We ran r2SCAN on Zr$_{6}$SiBi$_{2}$ (space group P-62m) and found that its average partial charge on zirconium by Bader partitioning is 0.96 e, its average partial charge on silicon by Bader partitioning is -2.27 e and its average partial charge on bismuth by Bader partitioning is -1.73 e. We ran r2SCAN on CrNi$_{2}$Rh (space group P4/mmm) and found that its average partial charge on chromium by Bader partitioning is 0.91 e, its average partial charge on nickel by Bader partitioning is -0.14 e and its average partial charge on rhodium by Bader partitioning is -0.63 e.